Zr(NMe2)4 adsorbed on Ru(0001), with a quarter layer of O in hcp hollows (2×2) (associative (non-dissociative) adsorption at 0.99 nm⁻²) was studied in rev-vdW-DF2, where its shortest bond from adsorbate Zr to surface Ru equals 2.84 angstrom.